Computed values

Crystal  System  Theory  Remark  Result
methylated amorphous SiO2 (a model of SiOCH), with 2.8 Si-CH3 and 1.4 OH per nm², carrying the product of O-H* + MoCp2H2 → O-MoH2(C5H5)* + CpH  reaction MoH2(C5H5)* + H2 → MoH3* + CpH, in-plane cell area 1.45 nm², pressure of the gas 10 Pa  transition-state theory on HSE06-D3(BJ)//r2SCAN+rVV10  not checked against measurements; a higher saddle may lie on the way; an unconfirmed saddle; one patch of a glass that a learned potential made; the slab may have a lower form  Arrhenius activation energy of the reaction from the adsorbed state at 250 °C 0.84 eV; log10[k(250 °C)/s⁻¹] for the adsorbed precursor state reacting 4.5; log10 of the reaction probability at 250 °C -24.5
bare copper(111)  reaction Ru(EtCp)2 → Ru(EtCp)* + EtCp* (Ru(EtCp)2 = bis(ethylcyclopentadienyl)ruthenium) at a full inhibitor layer of imidazole (bound by imidazole → C3H3N2* + ½ H2; 6.1 per nm²), in-plane cell area 1.48 nm², pressure of the gas 10 Pa  transition-state theory on r2SCAN+rVV10  not checked against measurements; a surface atom is drawn up, over an unknown barrier; from a constrained structure, not a true saddle; with estimated vibrations  Arrhenius activation energy of the reaction from the adsorbed state at 250 °C 4.65 eV; log10 A (s⁻¹), reaction from the adsorbed state, 250 °C 13.9; log10[k(250 °C)/s⁻¹] for the adsorbed precursor state reacting -30.9; log10 of the reaction probability at 250 °C -43.7
amorphous HfO₂ with 6.7×10¹⁴ OH/cm²  reaction O-H* + Hf(NMe2)4 → O-Hf(NMe2)3* + HNMe2 (Hf(NMe2)4 = tetrakis(dimethylamido)hafnium) at a full inhibitor layer of (3-aminopropyl)triethoxysilane (bound by APTES + H* → SiC7H18NO2* + C2H6O; 1.7 per nm²), less one molecule per cell,, in-plane cell area 1.19 nm², pressure of the gas 10 Pa  transition-state theory on rev-vdW-DF2//r2SCAN+rVV10  not checked against measurements; one patch of a glass that a learned potential made; the reference layer relaxed to a lower form; with estimated vibrations  Arrhenius activation energy of the reaction from the adsorbed state at 250 °C 0.34 eV; log10[k(250 °C)/s⁻¹] for the adsorbed precursor state reacting 9.8; decadic logarithm of the reverse reaction rate constant, k in s⁻¹, at 250 °C 8.8; log10 of the reaction probability at 250 °C -1.2
clean TiN (100) facet  reaction C2H5* + H2 → C2H6 + H* at a full inhibitor layer of iodoethane (bound by EtI → C2H5* + I*; 1.7 per nm²), in-plane cell area 1.78 nm², pressure of the gas 10 Pa  transition-state theory on r2SCAN+rVV10  this method missed its lab check on layers' densities and losses  Arrhenius activation energy of the reaction from the adsorbed state at 250 °C 0.65 eV; log10 A (s⁻¹), reaction from the adsorbed state, 250 °C 11.9; log10[k(250 °C)/s⁻¹] for the adsorbed precursor state reacting 5.7; decadic logarithm of the reverse reaction rate constant, k in s⁻¹, at 250 °C 3.3; kB T² d ln k_des/dT for the gaseous product at 250 °C 0.46 eV; base-10 logarithm of the Arrhenius A factor for release of the gaseous product from the surface, in s⁻¹, at 250 °C 15.4
wurtzite CoO(0001) with 5.7 bridging OH per nm² (a model of cobalt's native oxide), carrying the product of Mo(CO)6 → Mo(CO)5* + CO  reaction Mo(CO)5* + H2 → Mo(CO)5(H2) (which leaves the surface), in-plane cell area 1.40 nm², pressure of the gas 10 Pa  transition-state theory on optB88-vdW//r2SCAN+rVV10  not checked against measurements; this method nearly closes the oxide's gap  Arrhenius activation energy of the reaction from the adsorbed state at 250 °C 0.78 eV; log10[k(250 °C)/s⁻¹] for the adsorbed precursor state reacting 4.1; decadic logarithm of the reverse reaction rate constant, k in s⁻¹, at 250 °C 10.0; log10 of the reaction probability at 250 °C -8.8
bare W(110)  reaction Mo(PhEt)2 → C16H19Mo* + H* (by C-H scission; Mo(PhEt)2 = bis(ethylbenzene)molybdenum) at a full inhibitor layer of butanethiol (bound by BuSH → C4H9S* + ½ H2; 6.1 per nm²), less one molecule per cell,, 1.48 nm² cell, gas at 10 Pa  transition-state theory on optB88-vdW//r2SCAN+rVV10  not checked against measurements; an unconfirmed saddle; the reference layer relaxed to a lower form; with estimated vibrations  Arrhenius activation energy of the reaction from the adsorbed state at 250 °C 1.42 eV; log10[k(250 °C)/s⁻¹] for the adsorbed precursor state reacting -2.0; decadic logarithm of the reverse reaction rate constant, k in s⁻¹, at 250 °C 10.6
bare ruthenium(0001)  reaction Ru(EtCp)2 → C14H17Ru* + H* (by C-H scission; Ru(EtCp)2 = bis(ethylcyclopentadienyl)ruthenium) at a full inhibitor layer of benzoic acid (bound by PhCOOH → C7H5O2* + ½ H2; 1.9 per nm²), less one molecule per cell,, in-plane cell area 1.57 nm², pressure of the gas 10 Pa  transition-state theory on rev-vdW-DF2//r2SCAN+rVV10  not checked against measurements; an unconfirmed saddle; the inhibitors move aside, over an unknown barrier; with estimated vibrations  Arrhenius activation energy of the reaction from the adsorbed state at 250 °C 0.99 eV; log10[k(250 °C)/s⁻¹] for the adsorbed precursor state reacting 3.6; log10 of the reaction probability at 250 °C 0.0
amorphous Al₂O₃ with 7.2×10¹⁴ OH/cm²  reaction [C6H5N]H* + InMe3 → [C6H5N]InMe2* + CH4 (InMe3 = trimethylindium) at a full inhibitor layer of aniline (bound by aniline + OH* → C6H6N* + H2O; 4.5 per nm²), less one molecule per cell,, in-plane cell area 1.11 nm², pressure of the gas 10 Pa  transition-state theory on rev-vdW-DF2//r2SCAN+rVV10  not checked against measurements; one patch of a glass that a learned potential made; the slab has a lower form; with estimated vibrations  Arrhenius activation energy of the reaction from the adsorbed state at 250 °C 1.44 eV; log10[k(250 °C)/s⁻¹] for the adsorbed precursor state reacting 0.9; decadic logarithm of the reverse reaction rate constant, k in s⁻¹, at 250 °C 0.5; log10 of the reaction probability at 250 °C -10.7